near-interface Ga dangling bond (three N neighbours) with an extra H, SiO2 on polar-face GaN, 0.6 Å deep in GaN, interface 1, Ga-face (0001) GaN/SiO2
functional: DFT (r2SCAN)
remark: one site in one model; a lower structure may be missing; a form with H as a separate proton is probably lower; not checked against measurements
binding energy of H relative to an interstitial H 4.8 Å into the GaN, E_F at the VBM of GaN (positive = bound): -1.33 eV